First-principles data

We ran HSE06 hybrid DFT on K4V2O3(SO4)4 (P-1) and found that its calculated least direct gap is 3.44 eV and its calculated band gap with spin-orbit coupling is 3.44 eV.

We ran HSE06 hybrid DFT on C<sub>10</sub>H<sub>18</sub>O<sub>4</sub> (P-1) and found that its calculated least direct gap is 5.15 eV and its calculated band gap with spin-orbit coupling is 4.95 eV.

We ran r2SCAN+rVV10 on AuRhF<sub>6</sub> (C2/m) and found that its calculated least direct gap is 0.31 eV and its calculated band gap with spin-orbit coupling is 0.18 eV.

We ran HSE06 hybrid DFT on C9H16O5 (P21) and found that its calculated least direct gap is 7.27 eV and its calculated band gap with spin-orbit coupling is 7.27 eV.